Calculated properties

1. Hg (quicksilver) [No. 191], (11-20) slab, 14.0 Å thick film: PBE density of states within about 0.2 eV of the Fermi level 0.178 states/eV per atom
2. body-centered tetragonal indium metal, (001) slab, 6.5 Å thick film: PBE+D3(BJ) (remark: doubtful) density of states within about 0.2 eV of the Fermi level 0.580 states/eV per atom
3. MoN [P63/mmc], (10-10) surface, 9.9 Å film: r2SCAN density of states within about 0.2 eV of the Fermi level 0.492 states/eV per atom
4. Zr2TaC2N [No. 139], (001) slab, 6.8 Å thick film: r2SCAN density of states within about 0.2 eV of the Fermi level 0.295 states/eV per atom
5. RuCoAl2 [P21], (100) surface, 9.3 Å film: LDA density of states within about 0.2 eV of the Fermi level 1.232 states/eV per atom
6. PdTiMoSe6 [No. 8], two-dimensional structure, thickness of 2 layers: r2SCAN+rVV10 density of states within about 0.2 eV of the Fermi level 0.213 states/eV per atom
7. ordered MoSi0.5Ge0.5 [No. 4]: PBEsol density of states within about 0.2 eV of the Fermi level 0.674 states/eV per atom
8. ScVC2 [No. 166]: RPBE density of states within about 0.2 eV of the Fermi level 0.219 states/eV per atom, mean Fermi velocity 4.044 10⁵ m/s
9. NbSe2 [P63/mmc], sheet, 1 layer: r2SCAN density of states within about 0.2 eV of the Fermi level 0.866 states/eV per atom
10. WRe, (010)-oriented slab, t_film ≈ 9 Å, surface ∥ parent {110}_cubic, outermost Re → Ru: rSCAN density of states within about 0.2 eV of the Fermi level 1.202 states/eV per atom
11. Mo3CrN4 [No. 164], (10-10) slab, 4.9 Å thick film: r2SCAN (remark: doubtful) density of states within about 0.2 eV of the Fermi level 0.541 states/eV per atom
12. CoNiCu [No. 44]: revPBE density of states within about 0.2 eV of the Fermi level 1.135 states/eV per atom, mean Fermi velocity 2.418 10⁵ m/s, spin polarisation near the Fermi level -72.96 %, largest spin moment on one atom 1.733 μB
13. body-centered cubic gold, (111) slab, 13.1 Å thick film: PBE density of states within about 0.2 eV of the Fermi level 0.257 states/eV per atom
14. PdNiGeSi [No. 26]: PBEsol density of states within about 0.2 eV of the Fermi level 0.267 states/eV per atom
15. Mg3Sc [No. 221]: r2SCAN density of states within about 0.2 eV of the Fermi level 0.805 states/eV per atom, mean Fermi velocity 4.804 10⁵ m/s
16. RuPt4, (001) film, about 14 Å thick ({110} on the underlying cubic axes), with Au for the outermost Pt: revPBE density of states within about 0.2 eV of the Fermi level 1.219 states/eV per atom